DFT results

LuGaO3 (P63cm) was studied in DFT-r2SCAN, where its formation energy per atom equals -2.99 eV/atom.
Mg5RhPd5Bi (Pmma) was studied in DFT-r2SCAN, where its magnetic moment equals 0.00 μB per atom.